Simulation summary

Formula, Case, Method, Remark, Result
"Sc-substituted GaAs (F-43m, 1.56% Sc occupancy on the Ga site, 3.4×10²⁰ cm⁻³)", "neutral dopants arranged periodically, fixed undoped r2SCAN cell, without spin-orbit interaction", TASK on r2SCAN geometries, not checked against measurements, "conduction band velocity normalized to the undoped band's at the level one electron per dopant would reach (corrected for the dopant array's band folding) 0.94; Bloch character of the unfolded conduction band at the filling level for one electron per dopant atom 91 %; projection of the conduction band onto Sc atoms at the Fermi energy for one electron per dopant atom 4.2 %; fraction of the conduction band on the replaced host atom prior to doping, at the filling level for one electron per dopant 1.0 %"
rutile GeO2 (P42/mnm) containing 1.5×10²¹ cm⁻³ substitutional Cl on O sites (2.08% site fraction), "neutral dopants arranged periodically, fixed undoped r2SCAN cell, without spin-orbit interaction", r²SCAN, not checked against measurements, "Fermi-surface band velocity as a fraction of the undoped band's, corrected for folding by the dopant superlattice 0.99; Fermi-surface spectral weight of the unfolded band 93 %; proportion of the band's wavefunction weight on Cl sites at E = E_F 1.9 %; replaced-atom character of the undoped band at the Fermi surface 0.9 %"
hexagonal ZnO (P63mc) with Hf substituting for 6.25% of the Zn atoms (2.6×10²¹ cm⁻³), "neutral impurities periodically arranged on sites of 3m symmetry, undoped crystal's r2SCAN cell dimensions, no spin-orbit interaction", r²SCAN, "not checked against measurements; another form is close in energy, and other methods may prefer it", "Fermi-surface band velocity as a fraction of the undoped band's, corrected for folding by the dopant superlattice 0.91; Fermi-surface spectral weight of the unfolded band 76 %; proportion of the band's wavefunction weight on Hf sites at E = E_F 3.8 %; replaced-atom character of the undoped band at the Fermi surface 2.5 %"
"MgZnO2:Ce (space group Pmc2₁) with Ce substituting 6.25% of Zn, [Ce_Zn] = 1.3×10²¹ cm⁻³", "non-SOC calculation, ordered alloy host at its undoped r2SCAN lattice constants, periodic neutral impurity array", r²SCAN, "not checked against measurements; dopant states pin the Fermi level, so the carrier count is an estimate", "conduction band velocity normalized to the undoped band's at the level one electron per dopant would reach (corrected for the dopant array's band folding) 0.92; Bloch character of the unfolded conduction band at the filling level for one electron per dopant atom 85 %; projection of the conduction band onto Ce atoms at the Fermi energy for one electron per dopant atom 12 %; fraction of the conduction band on the replaced host atom prior to doping, at the filling level for one electron per dopant 1.9 %"
Zn2SnO4 (P4122) with 12.5% of the Zn sites occupied by Ti (3.1×10²¹ cm⁻³), "neutral impurity under periodic boundary conditions, site surrounded by 6 O, cell held at the undoped r2SCAN lattice, without spin-orbit coupling", r²SCAN, "not checked against measurements; the mass is rough, as the band is strongly mixed", "Fermi-surface band velocity as a fraction of the undoped band's, corrected for folding by the dopant superlattice 0.84"
"Sn-doped GaN (P63mc, 1.39% of N sites substituted, 6.1×10²⁰ cm⁻³)", "neutral dopants arranged periodically, fixed undoped r2SCAN cell, without spin-orbit interaction", TASK on r2SCAN geometries, not checked against measurements, "unfolded valence-band group velocity relative to the undoped host at the one-hole-per-dopant Fermi level 0.97; unfolded VB spectral weight retention at the one-hole-per-dopant level 72 %; Sn-projected weight of the valence band at the energy reached by one hole per dopant 0.2 %; share of the band on the replaced atom before doping, valence band, at the level that one hole per dopant would reach 1.1 %"
Zn2SnO4 (P4122) with 25% of the Sn sites occupied by Hf (3.1×10²¹ cm⁻³), "neutral dopants arranged periodically, fixed undoped r2SCAN cell, without spin-orbit interaction", LAK on r2SCAN geometries, not checked against measurements, "conduction band velocity normalized to the undoped band's at the level one electron per dopant would reach (corrected for the dopant array's band folding) 1.02; Bloch character of the unfolded conduction band at the filling level for one electron per dopant atom 91 %; projection of the conduction band onto Hf atoms at the Fermi energy for one electron per dopant atom 1.7 %; fraction of the conduction band on the replaced host atom prior to doping, at the filling level for one electron per dopant 5.7 %"
ZnTe (F-43m) with Na on 6.25% of the Zn sites (1.1×10²¹ cm⁻³), "periodic array of neutral dopants, at the undoped r2SCAN+rVV10 lattice, no spin-orbit coupling", HSE06 on r2SCAN geometries, not checked against measurements, "Fermi-surface band velocity as a fraction of the undoped band's, corrected for folding by the dopant superlattice 0.87; Fermi-surface spectral weight of the unfolded band 81 %; proportion of the band's wavefunction weight on Na sites at E = E_F 0.3 %; replaced-atom character of the undoped band at the Fermi surface 0.9 %"